DFT results

Crystal & Symmetry & Case & Functional & Density of states within about 0.2 eV of the Fermi energy [states/eV per atom] \\
\hline
ZrTa3Si4 & Pm & at 2 GPa & DFT (LDA) & 0.500 \\